Calculated properties

When substitutional Cu (Cu_Mo) in body-centered cubic molybdenum is calculated with PBEsol (remark: this method missed its lab check), the relaxation volume is -3.0 Å³, the slope of the formation energy with tensile biaxial strain in the (110) plane is 58 meV/% and the slope of the formation energy with tensile strain under uniaxial stress along [100] is 26 meV/%.